First-principles data

Task: estimate the B2GP-PLYP-D3(BJ)//ωB97X-D3(BJ) result for gaseous MnF (name: manganese monofluoride) (remark: the quintet is spin-contaminated, so the true gap may differ much).
Answer: septet → quintet electronic energy change ΔEel 0.50 eV

Task: estimate the B2GP-PLYP-D3(BJ)//ωB97X-D3(BJ) result for gaseous MnH (name: manganese monohydride) (remark: the quintet is spin-contaminated, so the true gap may differ much; a ground state's spin is unsure).
Answer: septet → quintet electronic energy change ΔEel 0.21 eV

Task: estimate the PBE0-D3(BJ)//ωB97X-D3(BJ) result for gaseous MoCl⁻ (septet, anion of: molybdenum monochloride) (remark: the quintet is spin-contaminated, so the true gap may differ much; a ground state's spin is unsure).
Answer: septet → quintet electronic energy change ΔEel 0.37 eV